Calculated properties

| Formula | Symmetry | Case | Functional | Remark | Result |
|---|---|---|---|---|---|
| silicon | - | germanium-vacancy complex (Ge_Si–V_Si), total spin moment of 1 μB in the +1 charge state and 0 μB in the 0 charge state | HISS + one-dimensional multiphonon theory with HSE06 coupling | the spin is unsure; a lower electronic state was found; the carrier changes its orbital on the way; from an extrapolated curve; other routes probably dominate; such values missed their lab check badly, and real capture can be far faster | direct non-radiative multiphonon capture cross-section for electrons at room temperature, defect initially in charge state +1 4.5e-15 cm² |
| beta-silicon nitride | - | hydrogen interstitial defect next to an oxygen interstitial defect (H_i–O_i), net magnetization 1 μB (q = -2), 0 μB (q = -3), metastable geometry for q = -2 | r2SCAN + one-dimensional multiphonon theory with HSE06 coupling | one charge is never the lowest (negative U); the pair isn't bound at some charges; the carrier changes its orbital on the way; the repulsion is overstated; such values missed their lab check badly, and real capture can be far faster | direct non-radiative multiphonon capture cross-section for electrons at room temperature, defect initially in charge state -2 4e-22 cm² |
| 4H-silicon carbide | P6_3mc, hexagonal | antisite carbon on the silicon sublattice next to a hydrogen interstitial defect (C_Si–H_i), at the k site of Si, total magnetic moment 1 μ_B for q = 0 and 0 μ_B for q = -1 | DD-r2SCAN + one-dimensional multiphonon theory with HSE06 coupling | such values missed their lab check badly, and real capture can be far faster | direct non-radiative multiphonon capture cross-section for electrons at room temperature, defect initially in charge state 0 1.3e-14 cm² |
| gallium nitride | - | antisite gallium on the nitrogen sublattice (Ga_N), total spin moment of 3 μB in the +1 charge state and 2 μB in the 0 charge state | DD-r2SCAN + one-dimensional multiphonon theory with HSE06 coupling | from an extrapolated curve; other routes probably dominate; such values missed their lab check badly, and real capture can be far faster | direct non-radiative multiphonon capture cross-section for electrons at room temperature, defect initially in charge state +1 1.5e-18 cm² |
| β-gallium oxide | C2/m, monoclinic | silver replacing gallium (Ag_Ga), Ga site in a shell of 6 O, mean radius 2.00 Å, charge states 0 and -1 with net moments of 2 μB and 1 μB respectively | r2SCAN + one-dimensional multiphonon theory with HSE06 coupling | the host also self-traps holes; from an extrapolated curve; other routes probably dominate; such values missed their lab check badly, and real capture can be far faster | direct multiphonon hole capture cross-section at room temperature, charge state -1 3.9e-16 cm² |
| m-hafnium oxide | - | zirconium replacing hafnium next to a hydrogen interstitial defect (Zr_Hf–H_i), total spin moment of 0 μB in the +1 charge state and 1 μB in the 0 charge state | HISS + one-dimensional multiphonon theory with HSE06 coupling | one charge is never the lowest (negative U); near or past the s-wave limit, so it only shows fast capture; such values missed their lab check badly, and real capture can be far faster | direct non-radiative multiphonon capture cross-section for electrons at room temperature, defect initially in charge state +1 8.3e-13 cm² |
| InGaZnO4 | P2/m | Os on Ga's site, with its cations ordered, net spin 1 μB at charge +2 and 0 μB at charge +1 | r2SCAN + one-dimensional multiphonon theory with HSE06 coupling | the spin is unsure; other routes probably dominate; such values missed their lab check badly, and real capture can be far faster | direct non-radiative multiphonon capture cross-section for electrons at room temperature, defect initially in charge state +2 4.6e-17 cm² |
| sapphire (alumina) | - | gallium replacing aluminum (Ga_Al), total spin moment of 1 μB in the +1 charge state and 0 μB in the 0 charge state | HISS + one-dimensional multiphonon theory with HSE06 coupling | such values missed their lab check badly, and real capture can be far faster | direct multiphonon hole capture cross-section at room temperature, charge state 0 1.7e-16 cm² |
| α-quartz SiO2 | P3221 | Zn on Si's site, net spin 1 μB at charge -1 and 0 μB at charge -2 | r2SCAN + one-dimensional multiphonon theory with HSE06 coupling | from an extrapolated curve; other routes probably dominate; such values missed their lab check badly, and real capture can be far faster | direct multiphonon hole capture cross-section at room temperature, charge state -2 3.3e-21 cm² |
| aluminum nitride | - | silicon replacing nitrogen (Si_N), total spin moment of 3 μB in the +2 charge state and 2 μB in the +1 charge state | HSE06 + one-dimensional multiphonon theory | the spin is unsure; such values missed their lab check badly, and real capture can be far faster | direct multiphonon hole capture cross-section at room temperature, charge state +1 2.4e-22 cm²; direct multiphonon hole capture cross-section at 150 K, charge state +1 1.6e-23 cm²; direct multiphonon hole capture cross-section at 450 K, charge state +1 1.3e-21 cm²; direct multiphonon hole capture coefficient at room temperature for the defect in charge state +1 2.2e-15 cm³/s; thermal activation energy of σp near 300 K, hole capture by the defect in charge state +1 0.10 eV |
| monoclinic zirconia | P2_1/c, monoclinic | fluorine interstitial defect (F_i), net magnetization 1 μB (q = 0), 0 μB (q = -1), metastable geometry for q = 0 | r2SCAN + one-dimensional multiphonon theory with HSE06 coupling | the host also self-traps holes; from an extrapolated curve; near or past the s-wave limit, so it only shows fast capture; such values missed their lab check badly, and real capture can be far faster | direct multiphonon hole capture cross-section at room temperature, charge state -1 6.6e-15 cm² |
| zinc-blende SiGe | F-43m | interstitial Mn, an ordered alloy, net spin 5 μB at charge +2 and 4 μB at charge +1 | HSE06 + one-dimensional multiphonon theory | the carrier changes its orbital on the way; other routes probably dominate; such values missed their lab check badly, and real capture can be far faster | direct multiphonon hole capture cross-section at room temperature, charge state +1 6.9e-18 cm²; direct multiphonon hole capture cross-section at 150 K, charge state +1 3.7e-19 cm²; direct multiphonon hole capture cross-section at 450 K, charge state +1 3.3e-17 cm²; direct multiphonon hole capture coefficient at room temperature for the defect in charge state +1 1.2e-10 cm³/s; thermal activation energy of σp near 300 K, hole capture by the defect in charge state +1 0.11 eV |